{"compound": "rhombohedral Ca4S3", "space_group": "R-3m", "method": "rev-vdW-DF2", "magnetic moment [Bohr magnetons per atom]": 0.00}
{"compound": "monoclinic TiNi6Zn5", "space_group": "P2/m", "method": "r²SCAN", "magnetic moment [Bohr magnetons per atom]": 0.00}
{"compound": "monoclinic Sb3Te2", "space_group": "C2/m", "method": "r²SCAN+D4", "magnetic moment [Bohr magnetons per atom]": 0.00}
{"compound": "scheelite hafnium germanate", "method": "r²SCAN", "magnetic moment [Bohr magnetons per atom]": 0.00}
{"compound": "rhombohedral Zr5As2Te4", "space_group": "R-3m", "method": "vdW-DF3-opt2", "magnetic moment [Bohr magnetons per atom]": 0.00}
{"compound": "ScRh4Si2", "space_group": "P42/mnm", "method": "r²SCAN", "magnetic moment [Bohr magnetons per atom]": 0.00}
{"compound": "monoclinic YInS3", "space_group": "P21/m", "method": "HSE06+D3", "magnetic moment [Bohr magnetons per atom]": 0.00}
{"compound": "orthorhombic Y3Ni4As4", "space_group": "Immm", "method": "r²SCAN", "magnetic moment [Bohr magnetons per atom]": 0.00}
{"compound": "tetragonal AgAl2AsSe2", "space_group": "I-4m2", "method": "r²SCAN+rVV10", "magnetic moment [Bohr magnetons per atom]": 0.00}
{"compound": "hexagonal NaNbSe2", "space_group": "P63/mmc", "method": "r²SCAN+rVV10", "magnetic moment [Bohr magnetons per atom]": 0.00}
{"compound": "tetragonal Tl2MgSiSe4", "space_group": "I-42m", "method": "r²SCAN+rVV10", "magnetic moment [Bohr magnetons per atom]": 0.00}
{"compound": "monoclinic SrLaZnRuO6", "space_group": "Pc", "method": "r²SCAN", "magnetic moment [Bohr magnetons per atom]": 0.00}
{"compound": "tetragonal ZrMoN", "space_group": "P4/nmm", "method": "r²SCAN", "magnetic moment [Bohr magnetons per atom]": 0.00}
{"compound": "rhombohedral NiSn(BO3)2", "space_group": "R-3", "method": "HSE", "remark": "the magnetic order is undecided", "magnetic moment [Bohr magnetons per atom]": 0.00}
{"compound": "Nb2IrAl3", "space_group": "P63/mmc", "method": "r²SCAN", "magnetic moment [Bohr magnetons per atom]": 0.00}
{"compound": "orthorhombic Sc3Rh2Ga9", "space_group": "Immm", "method": "r²SCAN", "magnetic moment [Bohr magnetons per atom]": 0.00}
{"compound": "rhombohedral NaNi6Ge4", "space_group": "R-3m", "method": "r²SCAN", "magnetic moment [Bohr magnetons per atom]": 0.00}
{"compound": "low-temperature tetragonal La2CoO4", "method": "r²SCAN+U", "magnetic moment [Bohr magnetons per atom]": 0.00}
{"compound": "trigonal HfZrN", "space_group": "P-3m1", "method": "r²SCAN", "magnetic moment [Bohr magnetons per atom]": 0.00}
{"compound": "BaCu2Se2", "space_group": "Pnma", "method": "r²SCAN", "magnetic moment [Bohr magnetons per atom]": 0.00}
{"compound": "cubic PtAsP", "space_group": "P213", "method": "r²SCAN", "magnetic moment [Bohr magnetons per atom]": 0.00}
{"compound": "trigonal BaSr7Bi16O48", "space_group": "P-31m", "method": "HSE", "magnetic moment [Bohr magnetons per atom]": 0.00}
{"compound": "Pd6Se", "space_group": "Pnma", "method": "r²SCAN+rVV10", "magnetic moment [Bohr magnetons per atom]": 0.00}
{"compound": "tetragonal Cu2InO4", "space_group": "I41/a", "method": "r²SCAN", "magnetic moment [Bohr magnetons per atom]": 0.00}